zinc-blende BP, boron-site molybdenum, neutral, 1 unpaired electron; r2SCAN (remark: rough, as its electronic state depends on the k-points); on-site force constant of Mo along the softest direction 25.1 eV/Å²; intermediate principal value of the onsite force-constant tensor Φ_ii of the molybdenum atom 26.1 eV/Å²; on-site IFC of Mo (stiffest axis) 26.3 eV/Å²